r2SCAN+rVV10 predicts that RbLuMg2Se4 (rubidium lutetium magnesium selenide) (R-3m, rhombohedral) has a calculated band gap of 2.68 eV.
r2SCAN+U gives Ba4MnO5 (Cmc21) a calculated least direct gap of 2.40 eV.
r2SCAN predicts that Eu2SbAs (R-3m) has a density of 6.81 g/cm³, an energy above competing phases of 69 meV/atom, a cohesive energy of 3.64 eV/atom and a states at Fermi level of 1.33 per eV per atom.
r2SCAN+rVV10 gives HgMn4Te4 (mercury manganese telluride) (I4/mmm, tetragonal) a volume of 29.0 Å³ per atom.